Simulation summary

Formula & Space group & Theory & Remark & Total magnetic moment per atom [μB/atom] \\
\hline
tetragonal TiTa$_{3}$Co$_{8}$ & P$\bar{4}$m2 & DFT (PBE) & doubtful: the run may have ended in a false, metastable or unconverged electronic or spin state & 0.00 \\